Computed values

YSe (P6_3/mmc) | r2SCAN | elastic stiffness constant C11 125 GPa | elastic stiffness constant C12 53.0 GPa | elastic stiffness constant C13 66.3 GPa | elastic stiffness constant C33 132 GPa | elastic stiffness constant C44 69.6 GPa
Ba5OSe4 (I4) | r²SCAN+rVV10 | mean Bader effective charge Q_B of Ba 1.44 e | mean Bader effective charge Q_B of O -1.48 e | mean Bader effective charge Q_B of Se -1.42 e
ThNiSi3 (Cmmm) | r2SCAN | volume per atom 17.4 Å^3/atom
C4H6N11NaO2 (C2/c) | r²SCAN+rVV10 | energy above the convex hull 284 meV atom⁻¹ | E_coh 4.51 eV atom⁻¹ | calculated density 1.79 g/cm^3
LaNiPdSnAs (P4/nmm) | r2SCAN | density of states at the Fermi level 0.49 per eV per atom
Mg3IrSn3 (P63/mmc) | r2SCAN | density of states at the Fermi level 0.25 per eV per atom
La4ZnSi (F-43m) | r2SCAN | calculated band gap 0.00 eV
K2NaTlBr4 (P2/m) | r2SCAN | r2SCAN gap without SOC 3.97 eV
AgAu5In2 (Pbam) | r2SCAN | interband ε_2 at 0.5 eV 76 | interband ε_2 at 0.75 eV 25 | interband ε_2 at 1 eV 15 | interband ε_2 at 1.25 eV 15 | interband ε_2 at 1.5 eV 15 | interband ε_2 at 2 eV 11
CaTi4(PO4)6 (R-3) | r2SCAN | principal component of the electric field gradient at the calcium site -5.27 ×10²¹ V/m² | Ca-site field-gradient asymmetry parameter 0.00 | unsigned quadrupole coupling constant (QCC) of Ca 5.20 MHz | position of the highest-frequency peak in the calcium NQR spectrum 1.11 MHz | principal component of the electric field gradient at the phosphorus site 0.99 ×10²¹ V/m² | P-site field-gradient asymmetry parameter 0.80
La4Zn2Ga (R-3m) | r2SCAN | mean Bader effective charge Q_B of La 0.99 e | mean Bader effective charge Q_B of Zn -1.37 e | mean Bader effective charge Q_B of Ga -1.21 e
Ba2ZrTe4 (P2_1/m) | r²SCAN+rVV10 | elastic stiffness constant C11 41.4 GPa | elastic stiffness constant C12 13.0 GPa | elastic stiffness constant C13 22.7 GPa | elastic stiffness constant C22 36.1 GPa | elastic stiffness constant C23 14.0 GPa | elastic stiffness constant C33 52.3 GPa